Simulation summary

1. Nb4VCrMn6 in I4/mmm: WC (remark: doubtful: it includes the strain energy of another functional's geometry) E_mix (ref. Nb2VMn3 and Nb2CrMn3, both P4/mmm) -1.597 meV atom⁻¹